crystal; symmetry; case; theory; remark; result
AuAl2; Fm-3m; Na migration by the vacancy mechanism, on Al's site, paired with a vacancy of Al; RPBE on r²SCAN geometries; not checked against measurements; solute–vacancy binding energy (positive = attractive) 0.28 eV
rearranged form of amorphous HfO2 with F, then modified (added HF: 3.3 per nm²); -; recoil ejection of OH from the surface, T = 0 K, supercell area 1.19 nm², outward normal recoil of the whole OH species, with its O atom 3.07 Å deeper than the topmost atom and 3 O–Hf bonds to the surface; RPBE on r²SCAN geometries; "not checked against measurements; a learned potential made the glass"; frozen-fragment dissociation energy for loss of neutral OH 6.02 eV
O-vacancy defect near the interface of an amorphous HfO2 film on amorphous SiO2; -; z = 2.0 Å into amorphous HfO2, with z = 0 at interface 1; HISS; "one site in one model; shallow levels aren't counted; the defect moves or rebonds away from this site; a lower structure may be missing"; "preferred charge state for a Fermi level at the valence band top of amorphous HfO2 2 e; stable charge state at the CBM of amorphous HfO2 -2 e"
diffusion of the pair of substitutional Ge and a vacancy on Si sites along the (211) twin boundary in C11b WSi2; -; -; PBEsol; "not checked against measurements; may be too low, as the bulk's cell is small"; energy change on moving the defect from bulk WSi2 to the boundary (negative if energetically favourable) -1.29 eV
gas-phase reaction Ru(C2H5)Cp(CO)2 + Si(NH2)(OSiH3)3 → Ru(NHSi(OSiH3)3)Cp(CO)2 + C2H6; -; "second reactant: a molecular model of an amino group on oxide; surface modeled: silicon oxynitride"; ωB97X-D3(BJ); -; "ΔS_rxn at 298 K and 1 bar -59.7 J/(mol K); zero-point vibrational energy contribution to the heat of reaction -0.6 kJ/mol"
the reaction CH3CHO* → CH3CO* + H* on Al-terminated NiAl(100); -; -; harmonic transition-state theory on r²SCAN+rVV10//rev-vdW-DF2; the same calculation in rev-vdW-DF2 missed its lab check on barriers; "log10 of the forward rate constant in s⁻¹ at 200 °C 8.0; log10 of the forward rate constant in s⁻¹ at 300 °C 9.0; log10 of the forward rate constant in s⁻¹ at 400 °C 9.6; log10 of the reverse rate constant in s⁻¹ at 300 °C, per site at unit coverages 5.4; log10 of the reaction probability per incident gas molecule at 300 °C 0.0"
amorphous HfO2 with one added Ca atom; -; q = +2, cell-to-cell mean; HSE06 on r²SCAN geometries; "not checked against measurements; a learned potential made the glass; a lower path may be missing"; diffusion barrier for 10 Å of travel starting at the global-minimum site 4.00 eV
GaAlAs2 (space group P-4m2) with 12.5% of the Ga atoms replaced by Cd (1.4×10²¹ cm⁻³); -; periodically doped ordered alloy, neutral impurities, r2SCAN cell parameters from before doping, excluding SOC; HSE06 on r²SCAN geometries; this method missed its lab check; calculated ΔE_g on doping (host-like band edges) 0.010 eV
germanium(II) telluride; R3m; polar rhombohedral structure, in uniaxial strain normal to (11-20), lateral lattice held; r2SCAN; -; smallest Christoffel matrix eigenvalue ρv² over all directions at 3% tensile strain 6.9 GPa
elemental silicon-I; -; defect pair of gallium on a lattice site and the nickel interstitial, N↑ − N↓ equivalent to 1 μB at q = 0 and 0 μB at q = -1; r²SCAN + one-dimensional multiphonon theory with HSE06 coupling; "other routes probably dominate; depends on where the coupling is taken; such values missed their lab check badly, and real capture can be far faster"; direct nonradiative multiphonon electron capture cross section at T = 300 K, initial charge state 0 3e-21 cm²
wurtzite GaN; P63mc; Os on Ga's site, charge +1; r2SCAN; such values missed their lab check, which had only other elements; "Ga 2p ΔBE (initial state, defective minus perfect crystal, 3-atom average at 3.1 Å from the defect center) 0.46 eV; Ga 2p ΔBE (initial state, defective minus perfect crystal, 6-atom average at 3.2 Å from the defect center) 0.47 eV; initial-state chemical shift of the gallium 2p binding energy for one atom 3.3 Å from the centre of the defect, referenced to the perfect lattice 0.41 eV"
periclase (magnesium monoxide); -; defect pair of scandium on the magnesium site and a magnesium vacancy, charge 0, spin 1/2, about Cs symmetry, nucleus: Mg with 6 O at 2.01 to 2.22 Å, 2.22 Å from the atom with the most spin; r²SCAN on HSE06 geometries; "HSE06, which gave the structure, may spread the hole too far; the isotropic part lacks core polarization"; "A_iso(²⁵Mg) 4.27 MHz; ²⁵Mg axial hyperfine parameter b (A∥ = a + 2b) -0.63 MHz"